Simulation summary

## an NbOI2-type monolayer of NbOCl2, in a form with no polar shift, on its own relaxed lattice
PBEsol results
remark: not checked against measurements
ΔE relative to the polar phase: 16.91 meV per 8-atom cell